DFT results

* ScY<sub>3</sub>O<sub>6</sub> [Ia-3]: DFT-r2SCAN electron density of states mass 0.71 m_e, effective density of conduction states at 300 K 1.5e+19 per cm³, distance to the next conduction band 0.54 eV, hole mass 4.9 m_e, hole density of states mass 14 m_e, effective density of valence states at 300 K 1.3e+21 per cm³